DFT results

Formula & Space group & Case & Theory & Remark & Result \\
\hline
1 ML H(fcc)/Ru(0001) & - & C atom (in C11H24HfN3, which has no bond to the surface; bonded to 3 H and N; 7.1 Å above the adsorbate-free surface's top heavy atom; one of 5 alike) of reacted HfCp(NMe2)3 (turned into C11H24HfN3 (with H from the slab, with no bond to the surface)), adsorption density 0.99 nm⁻² & r2SCAN on r2SCAN+rVV10 geometries & other products may be lower & atoms-in-molecules (AIM) charge on C in the ground state 0.35 e; peak-to-peak variation of the initial-state carbon 1s shift among like atoms 0.31 eV \\
dried amorphous SiO₂ surface with strained, exposed Si and a free OH density of 1.4 nm⁻² & - & C atom (in C3H7O; bonded to H, O and 2 C) of reacted iPrOH (split into C3H7O (on Si) and H (on O)), adsorption density 0.69 nm⁻² & r2SCAN on r2SCAN+rVV10 geometries & one small patch, and a learned potential made the glass; the surface is metastable, as it has a lower form; other products may be lower & atoms-in-molecules (AIM) charge on C in the ground state 0.49 e; C Bader charge (core-hole state, incl. hole charge) -0.59 e; adsorbate's uptake of Bader electrons in response to core ionisation (overstates the charge transfer) 0.10 \\
H-terminated Si(100)-(2×1) (one H per dimer atom) & - & C atom (in C2H4O2; bonded to 3 H and C) of reacted acetic acid (inserted into a surface Si-Si bond), adsorption density 0.85 nm⁻² & r2SCAN on r2SCAN+rVV10 geometries & other products may be lower & atoms-in-molecules (AIM) charge on C in the ground state 0.00 e; C Bader charge (core-hole state, incl. hole charge) -1.09 e; adsorbate's uptake of Bader electrons in response to core ionisation (overstates the charge transfer) 0.22 \\
4H-SiC & P63mc & P on C's site next to interstitial H, 4H polytype, charge 0, on the C site with 4 Si at 1.89 Å, atom: C with 4 Si at 1.86 to 1.89 Å, 2.3 Å from the defect & r²SCAN & - & QTAIM atomic charge of C in the ground state -2.72 e; change in C Bader charge relative to the perfect crystal 0.01 e \\
hydroxylated monoclinic HfO₂ (1̄11) facet with 2.3 terminal OH and 2.3 μ-OH groups per nm² & - & C atom (bonded to 2 H, C and Ru) of intact adsorbed (2,4-dimethylpentadienyl)(ethylcyclopentadienyl)ruthenium, adsorption density 0.76 nm⁻² & r2SCAN on r2SCAN+rVV10 geometries & - & atoms-in-molecules (AIM) charge on C in the ground state -0.13 e; C Bader charge (core-hole state, incl. hole charge) -1.20 e; adsorbate's uptake of Bader electrons in response to core ionisation (overstates the charge transfer) 0.09 \\
β-Si3N4 & P63/m & C on N's site next to interstitial O, charge +1, on the N site with 3 Si at 1.73 Å, atom: C with 1 O at 1.24 Å and 2 Si at 1.85 to 1.87 Å, part of the defect & r²SCAN & - & QTAIM atomic charge of C in the ground state -0.30 e \\
bare Ir(111) surface & - & C atom (bonded to H and 2 C; one of 4 alike) of intact adsorbed MgCp2, adsorption density 0.98 nm⁻² & r2SCAN on r2SCAN+rVV10 geometries & partly dissociated, with a bond stretched by over 18% & atoms-in-molecules (AIM) charge on C in the ground state -0.12 e; C Bader charge (core-hole state, incl. hole charge) -1.26 e; adsorbate's uptake of Bader electrons in response to core ionisation (overstates the charge transfer) 0.71; peak-to-peak variation of the initial-state carbon 1s shift among like atoms 0.07 eV \\
gaseous trimethoxy(methyl)silane (SiMe(OMe)3) & - & C atom (bonded to 3 H and Si), molecule in vacuo & r2SCAN on r2SCAN+rVV10 geometries & - & atoms-in-molecules (AIM) charge on C in the ground state -0.68 e; C Bader charge (core-hole state, incl. hole charge) -1.38 e \\
hydroxylated monoclinic ZrO2(-111), with 4.5 bridging OH per nm² & - & C atom (in C4H10O3P; bonded to 3 H and C) of reacted BuPO3H2 (split into C4H10O3P (on Zr) and H (on O)), coverage 0.75 per nm² & r2SCAN on r2SCAN+rVV10 geometries & other products may be lower & atoms-in-molecules (AIM) charge on C in the ground state 0.00 e; C Bader charge (core-hole state, incl. hole charge) -1.06 e; adsorbate's uptake of Bader electrons in response to core ionisation (overstates the charge transfer) 0.07 \\
bare NiSi(010), in the setting Pnma, whose b is the shortest axis & - & C atom (bonded to O and Co, and to Ni of the surface) of intact adsorbed Co(CO)3(NO), coverage 0.89 per nm² & r2SCAN on r2SCAN+rVV10 geometries & the thin slab distorts; the surface is metastable, as it has a lower form; partly dissociated, with a bond stretched by over 18%; a bond of the surface opens & atoms-in-molecules (AIM) charge on C in the ground state 0.86 e; C Bader charge (core-hole state, incl. hole charge) 0.22 e; adsorbate's uptake of Bader electrons in response to core ionisation (overstates the charge transfer) 0.97 \\
non-crystalline InGaZnO₄ carrying 6.9 OH per nm² of surface & - & C atom (in a molecule with no bond to the surface; bonded to 2 H and 2 C; one of 2 alike) of intact adsorbed Ru(EtCp)2, adsorption density 0.86 nm⁻² & r2SCAN on r2SCAN+rVV10 geometries & one small patch, and a learned potential made the glass; the surface is metastable, as it has a lower form & atoms-in-molecules (AIM) charge on C in the ground state 0.12 e; C Bader charge (core-hole state, incl. hole charge) -1.07 e; adsorbate's uptake of Bader electrons in response to core ionisation (overstates the charge transfer) 0.07; peak-to-peak variation of the initial-state carbon 1s shift among like atoms 0.06 eV \\
gaseous tris(tert-butoxo)bismuth (Bi(OtBu)3) & - & C atom (bonded to O and 3 C; one of 3 alike), molecule in vacuo & r2SCAN on r2SCAN+rVV10 geometries & - & atoms-in-molecules (AIM) charge on C in the ground state 0.55 e; C Bader charge (core-hole state, incl. hole charge) -0.53 e; peak-to-peak variation of the initial-state carbon 1s shift among like atoms 0.32 eV \\
clean (110) surface of RuAl & - & C atom (in C8H10O2Ru; bonded to 3 C and Ru; one of 2 alike) of reacted tricarbonyl(2,3-dimethylbutadiene)ruthenium (split into C8H10O2Ru (on Al and Ru) and CO (on Ru)), adsorption density 1.00 nm⁻² & r2SCAN on r2SCAN+rVV10 geometries & other products may be lower; a charge-transfer final state, so the main line may lie higher & C Bader charge (core-hole state, incl. hole charge) -1.22 e; adsorbate's uptake of Bader electrons in response to core ionisation (overstates the charge transfer) 0.88 \\
bare Mo(110) & - & C atom (bonded to 3 H and C; one of 2 alike) of intact adsorbed SiMe3(NEt2), coverage 0.89 per nm² & r2SCAN on r2SCAN+rVV10 geometries & the hole is probably overscreened in this small cell; a charge-transfer final state, so the main line may lie higher & C Bader charge (core-hole state, incl. hole charge) -1.09 e; adsorbate's uptake of Bader electrons in response to core ionisation (overstates the charge transfer) 0.44 \\
trinickel silicide (Ni₃Si) & Pm3̄m & interstitial carbon (Cᵢ) diffusion, at the highest-energy saddle point for 3D diffusion, C coordinated by 4 Ni & r²SCAN & - & C Bader charge -0.93 e; C Bader volume 8.1 Å^3 \\
amorphous Al2O3 with 7.2 OH per nm² & - & C atom (in C12H31N4W; bonded to N and 3 C; one of 2 alike) of reacted W(NtBu)2(NMe2)2 (turned into C12H31N4W (with H from the slab, on O)), coverage 0.45 per nm² & r2SCAN on r2SCAN+rVV10 geometries & one small patch, and a learned potential made the glass; the surface is metastable, as it has a lower form; other products may be lower & atoms-in-molecules (AIM) charge on C in the ground state 0.48 e; C Bader charge (core-hole state, incl. hole charge) -0.65 e; adsorbate's uptake of Bader electrons in response to core ionisation (overstates the charge transfer) 0.08 \\
clean (101̄0) surface of AlN & - & C atom (bonded to 2 H and C, and to N of the surface) of intact adsorbed C2H4, adsorption density 1.08 nm⁻² & r2SCAN on r2SCAN+rVV10 geometries & - & atoms-in-molecules (AIM) charge on C in the ground state 0.22 e; C Bader charge (core-hole state, incl. hole charge) -0.76 e; adsorbate's uptake of Bader electrons in response to core ionisation (overstates the charge transfer) 0.62 \\
(111)-oriented CoSi₂ with a bare surface ending in the atomic planes Si, Co, Si & - & C atom (bonded to 2 H, N and C; one of 4 alike) of intact adsorbed Zr(NEtMe)4, adsorption density 0.91 nm⁻² & r2SCAN on r2SCAN+rVV10 geometries & - & atoms-in-molecules (AIM) charge on C in the ground state 0.31 e; C Bader charge (core-hole state, incl. hole charge) -0.77 e; adsorbate's uptake of Bader electrons in response to core ionisation (overstates the charge transfer) 0.51; peak-to-peak variation of the initial-state carbon 1s shift among like atoms 0.09 eV \\
gaseous (3-dimethylaminopropyl)dimethylindium (InMe2(dmp)) & - & C atom (bonded to 3 H and In; one of 2 alike), molecule in vacuo & r2SCAN on r2SCAN+rVV10 geometries & - & atoms-in-molecules (AIM) charge on C in the ground state -0.42 e; C Bader charge (core-hole state, incl. hole charge) -1.17 e \\
bare Rh(111) surface & - & C atom (bonded to 3 H and N; one of 6 alike) of intact adsorbed ZrCp(NMe2)3, adsorption density 1.01 nm⁻² & r2SCAN on r2SCAN+rVV10 geometries & - & atoms-in-molecules (AIM) charge on C in the ground state 0.31 e; C Bader charge (core-hole state, incl. hole charge) -0.79 e; adsorbate's uptake of Bader electrons in response to core ionisation (overstates the charge transfer) 0.60; peak-to-peak variation of the initial-state carbon 1s shift among like atoms 0.07 eV \\
bare Cu(111) surface & - & C atom (bonded to 2 H, C and Si) of intact adsorbed Si(nPr)(OMe)3, adsorption density 0.67 nm⁻² & r2SCAN on r2SCAN+rVV10 geometries & the hole is probably overscreened in this small cell & C Bader charge (core-hole state, incl. hole charge) -1.37 e; adsorbate's uptake of Bader electrons in response to core ionisation (overstates the charge transfer) 0.27 \\
excess carbon atom in a-TaN & - & in one cell, at the highest saddle of the easiest endless path, with nearby atoms N 1.37, Ta 2.04, Ta 2.26, Ta 2.27 Å away & r²SCAN & a learned potential made the glass & q_Bader(C) -0.39 e; approximate partial atomic volume of carbon 7.6 Å^3; displacement of the most displaced host atom (Ta) 0.33 Å \\
HZO (HfZrO₄) & Pc & C_O-F_O, polar orthorhombic phase, Hf and Zr in alternate (001) planes, charge -1, on the O site with 2 Hf at 2.12 to 2.24 Å and 2 Zr at 2.15 to 2.26 Å and the O site with 2 Zr at 2.03 to 2.16 Å and 1 Hf at 2.13 Å, atom: C with 2 Zr at 2.10 to 2.15 Å, 2 Hf at 2.11 to 2.15 Å, 1 F at 2.59 Å and 2 O at 2.64 to 2.66 Å, part of the defect & r²SCAN & - & QTAIM atomic charge of C in the ground state -1.78 e \\
gaseous N,N'-diisopropylacetamidine (HiPr-amd) & - & C atom (bonded to H, N and 2 C; C-N 1.45 Å, C-C 1.52 to 1.53 Å), molecule in vacuo & r2SCAN on r2SCAN+rVV10 geometries & - & atoms-in-molecules (AIM) charge on C in the ground state 0.44 e; C Bader charge (core-hole state, incl. hole charge) -0.71 e \\